Simulation summary

When Mg3Ga2O6 [R3m, no. 160] (-1.6% biaxial strain parallel to (0001)) is calculated with r²SCANh, the calculated minimum direct band gap is 4.415 eV. When Pt4Au [C2/m, no. 12] is calculated with DFT (PBEsol), the lowest optical phonon frequency at Γ (imaginary shown as negative) is 34.94 cm⁻¹. We ran DFT (r2SCAN) on Be2ZnHgS4 [P-42m, no. 111] (ε_biax = +1% in the (001) plane, all other strains zero) and found that its E_strained − E_unstrained is 1.945 meV/atom and its ⟨σ∥⟩ (tension positive) is 1.671 GPa. We ran DFT (PBEsol) on TiNbZn4 [F-43m, no. 216] and found that its mean atomic volume is 14 Å3/atom. We ran MACE-MPA-0 (machine-learned potential) on Pd5Sn [R32, no. 155] (constrained to the Au5Sn lattice) and found that its lowest optical phonon frequency at Γ (imaginary shown as negative) is 35.57 cm⁻¹. When RbY2TlTe4 [P-6m2, no. 187] is calculated with hybrid DFT (HSE06), the calculated minimum direct band gap is 2.681 eV and the reciprocal of the direction-averaged inverse hole effective mass is 0.547 mₑ. When NBrCl [P-1, no. 2] (+1.6% biaxial strain parallel to (100)) is calculated with GW (G0W0 from HSE06), the calculated band gap is 5.0 eV. We ran PET-OMAD-S+D3(BJ) (machine-learned potential) on InAl4P3As2 [R3m, no. 160] and found that its incompressibility is 78 GPa. We ran DFT (PBEsol) on Ti4Pt4SnSi3 [I-42m] (remark: without LO-TO splitting) and found that its highest Γ-point phonon frequency is 358 cm⁻¹. We ran DFT (PBEsol) on ZnZrO3 [R3c, no. 161] and found that its C33 is 228.1 GPa, its C44 is 68.36 GPa, its ν (Hill average) is 0.323, its polycrystalline P-wave velocity is 6.708 km s⁻¹, its transverse sound velocity vt of the polycrystalline aggregate is 3.428 km s⁻¹ and its ΘD (elastic) is 505.5 K. When Sc3As2 [R-3m, no. 166] is calculated with r²SCAN-L, the ΔHf is -0.9 eV atom⁻¹. When Pb2Zn3S2Se3 [R3m, no. 160] (constrained to the Hg2Zn3S2Se3 lattice) is calculated with DFT (r2SCAN), the lowest optical phonon frequency at Γ (imaginary shown as negative) is -52.25 cm⁻¹. We ran DFT (PBEsol) on PbLa2SnO6 [R3, no. 146] and found that its lowest optical phonon frequency at Γ (imaginary shown as negative) is 84.03 cm⁻¹, its mean clamped-ion dielectric constant is 5.226, its direction-averaged n(0) is 2.286 and its birefringence (ne − no) is -0.054. When SnReS3Se [P3m1, no. 156] is calculated with r²SCAN+D3(BJ), the lowest optical phonon frequency at Γ (imaginary shown as negative) is 21.16 cm⁻¹. We ran hybrid DFT (HSE06) on FrInO2 [I-42d, no. 122] and found that its mean atomic volume is 22 Å3/atom. We ran r²SCAN+SOC on Na2AcYS4 [P2/m, no. 10] and found that its calculated band gap is 2.8 eV. We ran PET-OMAD-S (machine-learned potential) on CdHg2TeSSe [P2_1, no. 4] and found that its Hill shear modulus is 13.76 GPa, its Young's modulus (Voigt–Reuss–Hill average) is 37.73 GPa, its maximum phonon frequency at Γ (simulation cell) is 264.3 cm⁻¹, its CdHg2S2Se–CdHg2Te2Se mixing energy (Cmc21 endmembers as reference) is 5.899 meV/atom, its ν (Hill average) is 0.371 and its polycrystalline P-wave velocity is 3.065 km s⁻¹. We ran DFT (r2SCAN) on SrIn2P2 [R-3m, no. 166] and found that its electron effective mass m* is 0.10 mₑ. When Sn3Ge2Si3 [P3m1, no. 156] is calculated with r²SCAN+rVV10, the mean density of states in a window of roughly ±0.2 eV centred on EF is 0.150 states/eV per atom. We ran r²SCAN+D3(BJ)-ATM on BiGaSb2S6 [R3m, no. 160] and found that its reciprocal of the direction-averaged inverse hole effective mass is 1.055 mₑ. We ran hybrid DFT (HSE06) on GaAlNP [P3m1, no. 156] and found that its ΔHf is -0.5 eV atom⁻¹. We ran r²SCAN+rVV10 on PtPdS4 [P2_1/c, no. 14] and found that its S-site bond length averaged over the 3 nearest neighbours is 2.248 angstrom. When Mg2HgZnS4 [P3m1, no. 156] (under 4 GPa) is calculated with WC, the mean atomic volume is 21 Å3/atom. We ran DFT (PBEsol) on SrHfAu2Ga2 [P-6m2, no. 187] and found that its mean atomic volume is 21 Å3/atom.